DFT results

Nb3Mn5Co3Zn (P3m1); DFT-PBEsol; enthalpy of formation -0.18 eV per atom
V3Mn4Si (R-3m), -1% uniaxial strain along [1-100]; PET-OMat-S (machine-learned potential); mean atomic volume 11.6 Å³ per atom